First-principles data

- an extra In atom in amorphous Zr2Al2O7, Fermi level at mid-gap: r2SCAN (remark: not checked against measurements; a learned potential made the glass) stable charge state q 3 e
- interstitial Mo in amorphous Al2SiO5, Fermi level at mid-gap: PBEsol on r2SCAN geometries (remark: not checked against measurements; a learned potential made the glass; a higher charge may be more stable) stable charge state q 2 e
- extra iron atom in CH2-bridged organosilicate glass (SiCOH) with a CH2 bridge fraction of 0.25, Fermi level at mid-gap: PBEsol on r2SCAN geometries (remark: not checked against measurements; the glass is a bond-switching model) stable charge state q 0.00 e
- an extra Co atom in amorphous AlN, Fermi level at mid-gap: PBEsol on r2SCAN geometries (remark: not checked against measurements; a learned potential made the glass) stable charge state q 0.00 e
- interstitial W in amorphous Zr2Al2O7, Fermi level at mid-gap: r2SCAN (remark: not checked against measurements; a learned potential made the glass) stable charge state q 5 e
- interstitial Co in amorphous GeSe, Fermi level at mid-gap: DD-PBE0 on r2SCAN geometries (remark: not checked against measurements; a learned potential made the glass; an electronic state is unsure) stable charge state q 0.00 e
- aluminum antimonide [F-43m, cubic], substitutional Zn on the Al site at the Al-core 30° Shockley partial, Burgers vector 1/6⟨112⟩, line along ⟨110⟩, glide plane (111), core structure: glide set, with its core atoms paired along the line, one defect per 17.5 Å of line: HSE06 on r2SCAN geometries (remark: not checked against measurements) thermodynamically stable defect charge state at the core, midgap Fermi level -1 e, lowest-formation-energy charge state in the bulk crystal, EF at midgap -1 e
- a-C:H (36% H) containing one added Rh atom, Fermi level at mid-gap: DD-PBE0 on r2SCAN geometries (remark: not checked against measurements; the glass is a bond-switching model) stable charge state q 0.00 e
- interstitial Ag in amorphous In2O3, Fermi level at mid-gap: r2SCAN+rVV10 on r2SCAN geometries (remark: not checked against measurements; a learned potential made the glass) stable charge state q 1 e
- extra Y atom in porous organosilicate glass (SiCOH) with two methyl groups to three Si, Fermi level at mid-gap: r2SCAN (remark: not checked against measurements; the glass is a bond-switching model; a higher charge may be more stable) stable charge state q 1 e
- interstitial Bi in amorphous La2O3, Fermi level at mid-gap: r2SCAN+rVV10 on r2SCAN geometries (remark: not checked against measurements; a learned potential made the glass) stable charge state q 1 e
- extra Ge atom in porous organosilicate glass (SiCOH) with two methyl groups to three Si, Fermi level at mid-gap: r2SCAN (remark: not checked against measurements; the glass is a bond-switching model; no lower charge was tried) stable charge state q 0.00 e
- gallium arsenide [F-43m, cubic], Be substituting for Ga at the As core of the full 60° dislocation, Burgers vector 1/2⟨110⟩, line along ⟨110⟩, glide plane (111), core structure: glide set, with a 5/7 ring and a single period, one defect per 16.0 Å of line: HSE06 on r2SCAN geometries (remark: not checked against measurements) thermodynamically stable defect charge state at the core, midgap Fermi level -1 e, lowest-formation-energy charge state in the bulk crystal, EF at midgap -1 e
- boron arsenide [F-43m, cubic], O_i at the As-terminated core of the 90° Shockley partial, Burgers vector 1/6⟨112⟩, line along ⟨110⟩, glide plane (111), core structure: glide set, with the double-period reconstruction, one defect per 13.5 Å of line: HSE06 on r2SCAN geometries (remark: not checked against measurements) thermodynamically stable defect charge state at the core, EF at 46% of the band gap above the VBM -2 e, equilibrium charge state q in the bulk for EF = E_VBM + 46% of Eg 0.00 e
- interstitial K in amorphous ZnSnO3, Fermi level at mid-gap: DD-PBE0 on r2SCAN geometries (remark: not checked against measurements; a learned potential made the glass) stable charge state q 1 e
- silicon carbide [P63mc, hexagonal], substitutional N on the Si site at the Si-core 30° Shockley partial in the basal plane, 4H polytype, Burgers vector 1/3⟨1-100⟩, line along ⟨11-20⟩, glide plane (0001), core structure: glide set, with its core atoms paired along the line, one defect per 12.3 Å of line: HSE06 on r2SCAN geometries (remark: not checked against measurements) thermodynamically stable defect charge state at the core, midgap Fermi level 0.00 e, lowest-formation-energy charge state in the bulk crystal, EF at midgap 1 e, ε(+1/0) − E_VBM,bulk at the core 1.46 eV, ε(0/-1) − E_VBM,bulk at the core 1.99 eV, charge transition level ε(+1/0) in the bulk, relative to the VBM 1.83 eV, charge transition level ε(0/-1) in the bulk, relative to the VBM 2.13 eV
- interstitial Ti in amorphous Si2N2O, Fermi level at mid-gap: PBEsol on r2SCAN geometries (remark: not checked against measurements; a learned potential made the glass; the guest binds to a flaw of the glass in some cells) stable charge state q 1 e
- interstitial Mo in amorphous CaMgSi2O6, Fermi level at mid-gap: r2SCAN+rVV10 on r2SCAN geometries (remark: not checked against measurements; a learned potential made the glass; a higher charge may be more stable) stable charge state q 3 e
- an extra In atom in amorphous SiOₓ with x = 1.75, Fermi level at mid-gap: PBEsol on r2SCAN geometries (remark: not checked against measurements; the glass is a bond-switching model) stable charge state q 1 e
- gallium phosphide [F-43m, cubic], Cu substituting for Ga at the P core of a 30° Shockley partial, Burgers vector 1/6⟨112⟩, line along ⟨110⟩, glide plane (111), core structure: glide set, with its core atoms paired along the line, one defect per 15.4 Å of line: HSE06 on r2SCAN geometries (remark: not checked against measurements) thermodynamically stable defect charge state at the core, midgap Fermi level -2 e, lowest-formation-energy charge state in the bulk crystal, EF at midgap -2 e, charge transition level ε(0/-1) in the bulk, relative to the VBM 0.22 eV, charge transition level ε(-1/-2) in the bulk, relative to the VBM 0.80 eV
- interstitial Pt solute atom in hydrogenated amorphous silicon carbonitride SiCN:H (39% H), Fermi level at mid-gap: HSE06 on r2SCAN geometries (remark: not checked against measurements; the glass is a bond-switching model) stable charge state q 0.00 e
- gallium nitride [P63mc, hexagonal], interstitial Be at the threading mixed (a+c) dislocation, Burgers vector 1/3⟨11-23⟩, line along [0001], glide plane (1-100), lowest core structure found, one defect per 10.4 Å of line: HSE06 on r2SCAN geometries (remark: not checked against measurements) thermodynamically stable defect charge state at the core, midgap Fermi level 2 e, lowest-formation-energy charge state in the bulk crystal, EF at midgap 2 e, ε(+2/0) − E_VBM,bulk at the core 1.62 eV
- interstitial Mn in amorphous Si2N2O, Fermi level at mid-gap: r2SCAN+rVV10 on r2SCAN geometries (remark: not checked against measurements; a learned potential made the glass; no lower charge was tried; the guest binds to a flaw of the glass in some cells) stable charge state q 0.00 e
- boron nitride [F-43m, cubic], titanium on the boron site at the undissociated screw dislocation, Burgers vector 1/2⟨110⟩, line along ⟨110⟩, lowest core structure found, one defect per 10.2 Å of line: HSE06 on r2SCAN geometries (remark: not checked against measurements) thermodynamically stable defect charge state at the core, midgap Fermi level 1 e, lowest-formation-energy charge state in the bulk crystal, EF at midgap 1 e, ε(+1/0) − E_VBM,bulk at the core 2.94 eV, charge transition level ε(+1/0) in the bulk, relative to the VBM 3.24 eV, charge transition level ε(0/-1) in the bulk, relative to the VBM 5.45 eV